Compound; Space group; Method; Density of electronic states g(E) within roughly 0.2 eV on either side of the Fermi level [states/eV per atom]
tetragonal Ag₆Si; P4/mmm, no. 123; DFT (r2SCAN); 0.303